| compound | case | method | remark | quadrupole coupling C_Q of ¹⁷O [MHz] |
|---|---|---|---|---|
| a-InGaZnO4 at a low density of 5.53 g/cm³ | O atom (bonded to 2 In, 1 Ga and 1 Zn at 1.93 to 2.34 Å), defect-free, quenched sample 7 | LAK on r2SCAN geometries | such values missed their lab check; a learned potential made the glass | 1.22 |